| Crystal | Symmetry | System | Functional | Result |
|---|---|---|---|---|
| ZnCoTe2 | #47 | fixed ZnMnTe2 cell | DFT (PBEsol) | mean distance to the nearest neighbour 2.818 Å; mean distance from the Co site to its 6 nearest neighbours 2.827 Å |
| CeNiSi2 | #63 | under biaxial strain of -3% in the (001) plane, other dimensions fixed | DFT (PBE) | mean distance to the nearest neighbour 2.448 Å; shortest distance from Si to its first shell of neighbours 2.240 Å; longest distance from Si to its first shell of neighbours 2.373 Å |
| ordered Cd0.5Zn0.5O | #160 | fixed MgZnO2 cell | DFT (PBEsol) | mean distance to the nearest neighbour 1.923 Å; mean distance from the Cd site to its 4 nearest neighbours 2.072 Å |
| Ga2NAs | #115 | +2.25% shear, axes [001] and [110] | DFT (PBE) | mean distance to the nearest neighbour 2.161 Å; shortest distance from Ga to its first shell of neighbours 2.085 Å; longest distance from Ga to its first shell of neighbours 2.094 Å |
| Sb2SeTe2 | - | freestanding sheet, +1.5% in-plane biaxial strain | DFT (PBEsol) | mean distance to the nearest neighbour 2.949 Å; height between the outermost atoms 7.115 Å; shortest distance from Sb to its first shell of neighbours 2.817 Å; longest distance from Sb to its first shell of neighbours 3.143 Å |
| Cu2NBr | #115 | fixed Cu2NCl cell | DFT (PBE) | mean distance to the nearest neighbour 2.059 Å; mean distance from the Br site to its 4 nearest neighbours 2.526 Å |
| SbVTe4 | #31 | under biaxial strain of -3% in the (001) plane, other dimensions fixed | PBE+D3(BJ) | mean distance to the nearest neighbour 2.751 Å; shortest distance from Te to its first shell of neighbours 2.684 Å; longest distance from Te to its first shell of neighbours 3.268 Å |
| ordered Sc0.5In0.5N | #166 | under biaxial strain of +3% in the (10-10) plane, other dimensions fixed | DFT (PBEsol) | mean distance to the nearest neighbour 2.286 Å; shortest distance from N to its first shell of neighbours 2.266 Å; longest distance from N to its first shell of neighbours 2.381 Å |